Simulation summary

formula, theory, formation energy per atom [eV per atom], observed
B20 manganese silicide, BEEF-vdW, -0.45, formation enthalpy = -14.48 kcal/mol (298 K)